Simulation summary

rhombohedral CdHfO₃ (space group R32, rhombohedral), R3 ordering, 12% unlike pairs by B3LYP (remark: doubtful: it includes the strain energy of another functional's geometry) -> energy relative to the ordered R-3 structure 164.7 meV per atom